## Sn$_{4}$Pd [Ccce, no. 68], (100)-plane biaxial strain: -0.75%
r2SCAN+rVV10 results
remark: doubtful
N(E) within ~0.2 eV of E$_{F}$: 0.323 states/eV per atom

## W [P63/mmc]
PBE results
N(E) within ~0.2 eV of E$_{F}$: 1.005 states/eV per atom

## TaVSi$_{2}$ [Pmmm, no. 47]
revPBE results
N(E) within ~0.2 eV of E$_{F}$: 0.568 states/eV per atom

## NbTaCo2 [P4/mmm]
revPBE results
remark: doubtful
N(E) within ~0.2 eV of E$_{F}$: 0.622 states/eV per atom
spin polarization near the Fermi level: 25.94 %

## Zr$_{3}$HfN$_{4}$ [Pm$\bar{3}$m, no. 221]
LDA results
N(E) within ~0.2 eV of E$_{F}$: 0.310 states/eV per atom
G$_{VRH}$: 169.4 GPa
aggregate Young's modulus Y (VRH): 424.8 GPa
second-order elastic constant C$_{11}$: 637.7 GPa
second-order elastic constant C$_{12}$: 112.7 GPa
second-order elastic constant C$_{44}$: 125.4 GPa

## CsCl-type GaCo
LDA results
N(E) within ~0.2 eV of E$_{F}$: 0.675 states/eV per atom
Fermi velocity averaged over the Fermi surface: 2.736 10⁵ m/s

## Ta3TiSi4 [Pm-3m]
PBE+rVV10L results
N(E) within ~0.2 eV of E$_{F}$: 0.608 states/eV per atom

## ZnHg$_{2}$Pd [Pmm2, no. 25], (001)-plane biaxial strain: -3%
PBEsol results
N(E) within ~0.2 eV of E$_{F}$: 0.337 states/eV per atom
mean in-plane normal stress in the tension-positive convention: -4.060 GPa

## CoPtNiSi6 [P3m1]
revTPSS results
N(E) within ~0.2 eV of E$_{F}$: 0.183 states/eV per atom

## AgRhSi$_{2}$ [Pmn2$_{1}$, no. 31], pressurized to 6 GPa
r2SCAN results
N(E) within ~0.2 eV of E$_{F}$: 0.299 states/eV per atom

## CoFe [R$\bar{3}$m, no. 166]
PBEsol results
N(E) within ~0.2 eV of E$_{F}$: 1.420 states/eV per atom
Fermi velocity averaged over the Fermi surface: 2.681 10⁵ m/s
spin polarization near the Fermi level: -11.85 %
maximum spin magnetic moment on a single atom: 2.161 μB
observed: CoFe (Pm-3m): ordered moment = 2.9 μB (for Fe, ordered alloy, neutron diffraction and magnetometer)

## CuS [P42/mmc], -0.8% uniaxial strain along [100]
optB88-vdW results
N(E) within ~0.2 eV of E$_{F}$: 0.405 states/eV per atom
Fermi velocity averaged over the Fermi surface: 5.959 10⁵ m/s
E$_{strain}$: 0.336 meV atom⁻¹
tension-positive uniaxial stress: -0.698 GPa

## ReWSe$_{4}$ [P$\bar{6}$m2, no. 187], pressurized to 6 GPa
r2SCAN results
N(E) within ~0.2 eV of E$_{F}$: 0.533 states/eV per atom

## CsKCa2As2 [Pmmm]
LDA results
N(E) within ~0.2 eV of E$_{F}$: 0.318 states/eV per atom

## NiCuAl2 [P4/mmm], +4.5% biaxial strain in the (001) plane, other dimensions held
PBE results
N(E) within ~0.2 eV of E$_{F}$: 0.274 states/eV per atom
Fermi velocity averaged over the Fermi surface: 8.543 10⁵ m/s
E$_{strain}$: 42.01 meV atom⁻¹
mean in-plane normal stress in the tension-positive convention: 10.67 GPa

## Pb$_{2}$CGe [Pm, no. 6]
PBE results
remark: doubtful
N(E) within ~0.2 eV of E$_{F}$: 0.324 states/eV per atom